r2SCAN gives FO4TeY [C2/m] an average on-site force constant of Y of 225 N/m, an average on-site force constant of Te of 862 N/m, an average on-site force constant of O of 242 N/m and an average on-site force constant of F of 104 N/m. r2SCAN predicts that SrO2 (strontium peroxide) [C2/c] has a strongest infrared line wavenumber of 225 cm⁻¹, an integrated intensity of the strongest infrared absorption band of 207 km/mol, a summed IR intensity ΣI_IR of 772 km/mol and a wavenumber of the highest-lying longitudinal polar phonon of 414 cm⁻¹. r2SCAN gives BeCdSe2 [Cm] a high-frequency dielectric constant of 6.15, an ionic permittivity of 3.33, a n of 2.48, a Δn of 0.087, a sub-bandgap reflectance of 0.181 and an αe of 13.5 Å³ per formula unit. HSE06 + spin-orbit coupling gives p-type carriers in CaSn4Te5 [I4/mmm] a (S²σ/τ)_max at T = 300 K of 17 ×10¹⁰ W/(m K² s), a (S²σ/τ)_max at T = 600 K of 43 ×10¹⁰ W/(m K² s) and a (S²σ/τ)_max at T = 900 K of 72 ×10¹⁰ W/(m K² s). r2SCAN predicts that BaGe3O9Sn [P-6c2] has a largest electro-optic tensor element rij of 0.80 pm/V, a maximum electro-optic figure of merit n³r of 4.22 pm/V and a largest electro-optic n³r normalised to the permittivity along the field of 0.53 pm/V. r2SCAN gives H4Na3Pt [Cmcm] a Na phonon band center of 146 cm⁻¹, a Pt phonon band center of 84 cm⁻¹ and a H phonon band center of 1028 cm⁻¹. r2SCAN+rVV10 gives BaLu2Te4 [Pnma] a one-dimensional rms displacement of Ba atoms at 0 K of 0.041 Å, a one-dimensional rms displacement of Lu atoms at 0 K of 0.036 Å and a one-dimensional rms displacement of Te atoms at 0 K of 0.039 Å. r2SCAN + spin-orbit coupling gives mobile electrons in O8TeTi3 [P1] a thermopower at 600 K for a doping level of 1e+18 cm⁻³ of -790 μV/K, a thermopower at 600 K for a doping level of 1e+19 cm⁻³ of -592 μV/K, a thermopower at 600 K for a doping level of 1e+20 cm⁻³ of -394 μV/K and a thermopower at 600 K for a doping level of 1e+21 cm⁻³ of -198 μV/K. r2SCAN predicts that F6SrZn [P-1] (remark: without LO-TO splitting) has a highest Γ-point phonon frequency of 457 cm⁻¹. r2SCAN+rVV10 gives MnZrTe3 [P21/m] an rms displacement of Mn along the a axis at 298 K of 0.113 Å, a √⟨u_b²⟩ of Mn at 298 K of 0.115 Å, a root-mean-square displacement of manganese along the c axis at 298 K of 0.124 Å, an rms displacement of Zr along the a axis at 298 K of 0.090 Å, a √⟨u_b²⟩ of Zr at 298 K of 0.079 Å and a root-mean-square displacement of zirconium along the c axis at 298 K of 0.080 Å. r2SCAN+U predicts that LiFeGe2O6 [C2/c] has a max. phonon frequency of 897 cm⁻¹, a highest LO phonon frequency at Γ of 895 cm⁻¹, an average phonon frequency ⟨ω⟩ of 400 cm⁻¹, a Debye temperature ΘD based on the mean phonon frequency ⟨ω⟩ of 768 K, a max. phononic bandgap width of 86 cm⁻¹ and a zero-point energy of 74.4 meV per atom. r2SCAN predicts that O6PtSr2Ti [I4/m] has a mean atomic volume of 12.1 Å³/atom.